We ran rev-vdW-DF2 on NiCp(NO) adsorbed on Ni/Si-terminated NiSi(111) precovered with 1.9 (Cp) per nm² (surface cell area 1.54 nm²) and found that its minimum bond length from adsorbed-species nickel to surface silicon is 2.33 Å, its minimum Ni(ads)-Ni(surf) bond distance is 2.63 Å, its minimum bond length from adsorbed-species nitrogen to surface silicon is 1.80 Å, its minimum bond length from adsorbed-species oxygen to surface silicon is 1.81 Å, its d$_{max}$(Ni-C) within the adsorbate is 2.19 Å and its longest C-C bond length in the adsorbate is 1.45 Å.